Calculated properties

Compound, Space group, System, Theory, Remark, Result
LiTl2CdCl5, Cmc2_1, -, r²SCAN+rVV10, -, ⟨q_Bader⟩(Li) 0.90 e; ⟨q_Bader⟩(Tl) 0.75 e; ⟨q_Bader⟩(Cd) 1.21 e; ⟨q_Bader⟩(Cl) -0.72 e
GdCoOsSi2, I-4m2, -, DFT-r2SCAN, -, net magnetization 0.00 μ_B/atom
Y4IrAg, F-43m, -, DFT-r2SCAN, -, Y 4d PDOS per atom integrated over occupied states 2.1; barycentre of the filled part of the Y 4d band referenced to the Fermi energy -1.59 eV; Ir 5d PDOS per atom integrated over occupied states 8.1; barycentre of the filled part of the Ir 5d band referenced to the Fermi energy -2.77 eV; Ag 4d PDOS per atom integrated over occupied states 9.8; barycentre of the filled part of the Ag 4d band referenced to the Fermi energy -4.82 eV
beta-NiZn, Pm-3m, -, DFT-r2SCAN, -, "colour parameter L* 81; redness (a*) -3; CIELAB b* (+ yellow, − blue) 13; colour coordinate C* (CIELAB) 14"
Pm7RhBr12, R-3, -, DFT-HSE06, 4f levels left out, computed single-spin-channel band gap 0.58 eV
Ba3Bi2ScO9, P-3m1, -, DFT-r2SCAN, -, intraband plasma frequency 1.90 eV; rms Fermi velocity ⟨v_F²⟩^(1/2) 3.84 ×10⁵ m/s; ρ·λ 58.6 ×10⁻¹⁶ Ω m²; lowest plasma frequency ω_p 0.87 eV; largest intraband plasma frequency 2.24 eV; best-axis ρλ 44.6 ×10⁻¹⁶ Ω m²
Na5Nd4Si4O16F, I-4, -, DFT-r2SCAN, -, shear modulus G 42.6 GPa; Young's modulus 112 GPa; transverse contraction ratio 0.32; crystal density 4.60 g/cc; inverse volume compressibility 101 GPa; A^U 0.15
Na2PbNiO4, P2/m, -, r²SCAN+U, -, magnitude of the Ni spin magnetic moment with spin-orbit coupling 1.70 μB
BaSrLaNbO6, P222, -, DFT-r2SCAN, -, La-site V_zz 1.14 ×10²¹ V/m²; lanthanum electric field gradient (EFG) asymmetry parameter 0.81; magnitude of the La quadrupole coupling constant 5.69 MHz; highest-frequency La NQR line 1.13 MHz; Nb-site V_zz -0.69 ×10²¹ V/m²; niobium electric field gradient (EFG) asymmetry parameter 0.74
Ti4CoZn, P4/mmm, -, DFT-r2SCAN, -, computed electronic band gap 0.00 eV
K3LiTh2O6, C2/m, -, DFT-r2SCAN, -, energy above the convex hull 80 meV per atom; crystal binding energy relative to isolated atoms 5.55 eV atom⁻¹; crystal density 5.46 g/cc; E_form (SOC) -2.802 eV atom⁻¹
Ba2Pd3PtSn4, P-4m2, 119Sn Mössbauer spectrum, DFT-r2SCAN, -, mean IS (vs. CaSnO3 or SnO2) 1.93 mm/s